First-principles data

## SiO2-covered GaN(1-100), Ga atom (bonded to 3 N at 1.87 to 1.89 Å; 0.0 Å from the defect's centre; 1.0 Å into the GaN from the interface) at a Ga dangling bond (backed by three N) (charge +1; 1.0 Å into the GaN from the interface) in a stack
HSE06 results
remark: one small model of the interface
q_Ga (IAO, ground state): 0.97 e